[r²SCAN+rVV10] free-standing (011) slab of polar orthorhombic (Pca21) Hf0.5Zr0.5O2 with 8 cation layers, polar axis c, Hf and Zr in alternate planes, with 2 × (F⁻ added on the positive face and O replaced by F on the negative face) per 37 Å² cell (remark: not checked against measurements; it may have no barrier to the lower form; only metastable): average M–F_2c bond length on the positive polar face = 2.21 Å, mean Bader charge of 2-coordinate fluorine at the positively polarised face = -0.78 e, average M–O_3c bond length on the positive polar face = 2.11 Å, mean Bader charge of 3-coordinate oxygen at the positively polarised face = -1.29 e